Simulation summary

Crystal; Case; Theory; Remark; Result
(101)-oriented alpha-cristobalite SiO2 with a silanol number of 4.9 OH/nm2 (all single silanols); "reaction O-AlMe2* + tBuOH → O-AlMe(OtBu)* + CH4 (co-reactant's ligand exchange; following O-H* + AlMe3 → O-AlMe2* + CH4; the grafted Al is bonded to one O and one OH of the surface), 1.63 nm² cell"; rev-vdW-DF2//r²SCAN+rVV10; not checked against measurements; "adsorption energy E_ads of the reactant (negative = exothermic) -1.12 eV; reaction energy from separated reactants to separated products -1.18 eV; reaction energy from separated reactants to separated products at the most favorable site found -1.98 eV; ΔE_rxn from separated reactants to products still adsorbed on the surface -1.43 eV; energy required to desorb the gaseous product 0.25 eV"
(2×1)-reconstructed Ge(100) surface with each dimer atom capped by a single H; etch step (*Ge)2(*GeH)GeBr + HCl(g) → (*Ge)2GeBrCl + *GeH2 (HCl breaking the Ge-Ge dimer bond), 1.28 nm² cell; HSE06-D3(BJ)//r²SCAN+rVV10 with a ωB97M-V cluster correction; not checked against measurements; "adsorption energy E_ads before reaction (negative = exothermic) -0.23 eV; relative energy of the product (separated reactants = 0) 0.05 eV"